1. β-gallium oxide, Zr_Ga-Fe_Ga, charge +1, spin 5/2, on the Ga site with 6 O at a mean 2.00 Å and the Ga site with 6 O at a mean 2.00 Å, about C1 symmetry, nucleus: Zr with 6 O at 2.01 to 2.17 Å, part of the defect, 3.13 Å from the atom with the most spin: r²SCAN on HSE06 geometries net spin on the atom (in its Voronoi cell) 0.003 electrons
2. chlorine interstitial near the heterointerface of an amorphous Al₂O₃ film on amorphous InGa₃Zn₂O₈, located 1.3 Å from interface 2 within a-InGa₃Zn₂O₈, at q = +1 bonded to 1 Ga + 1 In + 1 Zn, at q = -1 bonded to 1 Ga + 1 Zn: HISS (remark: one site in one model; shallow levels aren't counted; includes a wider rearrangement of the stack; the defect moves or rebonds away from this site) stable charge with the Fermi level at the VBM of amorphous InGa3Zn2O8 1 e, stable charge with the Fermi level at the CBM of amorphous InGa3Zn2O8 -1 e